[WC] Sr3ZrMoO7 in I4mm, no. 107: net spin moment = 0.07 μB per atom
[PBEsol] W3Sb7 in Im-3m: average DOS within approximately ±0.4 eV of the Fermi level = 0.804 states/eV per atom